Compound; Symmetry; Theory; Wavelength of the dip in R(λ) [nm]; Reflectance at the dip minimum [%]
tetragonal CuPdTi; I4mm; r2SCAN; 530; 43
tetragonal AuCu2Sc; I4/mmm; r2SCAN; 450; 42
hexagonal Ti5Ge3; P6_3/mcm; r2SCAN; 390; 38
monoclinic Sc6PSe3S2; C2/m; r2SCAN; 480; 13
hexagonal Al3PdMg3Si2; P-62m; r2SCAN; 520; 52
C14 Al2Ca; -; r2SCAN; 600; 56
cubic Y4ON3; Pm-3m; r2SCAN; 610; 1
Ti3TaNi12; P4/mmm; r2SCAN; 540; 61
tetragonal Pd2Mg9Y; I4_1/amd; r2SCAN; 460; 60
tetragonal AgLaSb2; P4/nmm; r2SCAN+rVV10; 570; 43
Fe4Rh; C2/m; r2SCAN; 440; 52
orthorhombic Ba2Li4GeSi; Pmm2; r2SCAN; 630; 42
tetragonal Cu2YGeSi; I4mm; r2SCAN; 510; 45
tetragonal CuPd3Ba2Ge4; P-4m2; r2SCAN; 420; 31
Mg2IrZn6; P42/mnm; r2SCAN; 430; 58
cubic ZnNiCoHf; F-43m; r2SCAN; 390; 36
Ca2ScHfSb4; P2/m; r2SCAN+rVV10; 440; 29
Heusler InCu2Sm; -; r2SCAN; 660; 45
Ti3Rh12Sn; P4/mmm; r2SCAN; 530; 63
tetragonal Au2CaSi2; I4/mmm; r2SCAN; 610; 40
cubic In2La6CO; Fm-3m; r2SCAN; 540; 47
tetragonal Al3PdCa; I4mm; r2SCAN; 500; 48
rhombohedral Mo6LuS8; R-3; r2SCAN; 460; 39
tetragonal BiIn8; I4/mmm; r2SCAN; 480; 82